| formula | system | theory | remark | result |
|---|---|---|---|---|
| [Pd(H2O)4]²⁺(aq) + NH3(aq) ⇌ [Pd(NH3)(H2O)3]²⁺(aq) + H2O | - | PBE0-D3(BJ)/SMD//B3LYP-D4 with no outer waters | the same calculation in ωB97M-V/SMD missed its lab check; the method's mean absolute error on like measurements is 8.8 log units | common logarithm of the equilibrium binding constant at 25 °C 16.2 |
| formation of [Cr(C2H4NO2)(H2O)4]²⁺ and 2 H2O from [Cr(H2O)6]³⁺ and C2H4NO2⁻ in aqueous solution | ligand, in any protonation state: glycinate | LC-ωPBE-D3(BJ)/SMD//B3LYP-D4 with no outer waters | the same calculation in ωB97M-V/SMD missed its lab check; the method's mean absolute error on like measurements is 8.8 log units | common logarithm of the equilibrium binding constant at 25 °C 24.8 |
| ligand exchange [Cu(H2O)4]⁺ + CH5N → [Cu(CH5N)(H2O)3]⁺ + H2O in water | ligand, in any protonation state: methylamine | ωB97M-V/SMD//B3LYP-D4 with no outer waters | this method missed its lab check; the method's mean absolute error on like measurements is 8.1 log units | common logarithm of the equilibrium binding constant at 25 °C 6.0; standard molar Gibbs energy of reaction at 25 °C -34.0 kJ/mol |
| displacement of 3 H2O from [Cu(H2O)6]²⁺(aq) by C3H5NO2S²⁻(aq) to form [Cu(C3H5NO2S)(H2O)3](aq) | ligand, in any protonation state: L-cysteinate | r2SCAN-D4/SMD//B3LYP-D4 with no outer waters | the same calculation in ωB97M-V/SMD missed its lab check; the method's mean absolute error on like measurements is 8.8 log units | common logarithm of the equilibrium binding constant at 25 °C 37.7 |